Calculated properties

## TiNi6Ga in P4/mmm, +3.6% shear strain between [100] and [001]
LDA results
DOS near EF (about ±0.2 eV): 0.787 states/eV per atom

## Sc2SiTe5Y3 in C2/m, #12, -0.8% (010) biaxial strain
HSEsol+SOC results
calculated Eg: 0.00 eV